We ran PBEsol+U, on the structure from r2SCAN+U, of the electrons alone, at long wavelengths on Ba3FeMoO7 [I4mm] and found that its refractive index n is 2.395 and its refractive index anisotropy (Δn) is 0.168.

When La3WO7 [Pnma] is calculated with HSE06, of the electrons alone, at long wavelengths, the refractive index n is 2.198 and the refractive index anisotropy (Δn) is 0.338.

We ran HSE06, of the electrons alone, at long wavelengths on Pb4Zr3TiO12 [Pm] and found that its refractive index n is 2.289 and its refractive index anisotropy (Δn) is 0.062.

We ran r2SCAN, of the electrons alone, at long wavelengths on monoclinic Ba2BiTaO6 and found that its refractive index n is 2.266 and its refractive index anisotropy (Δn) is 0.017.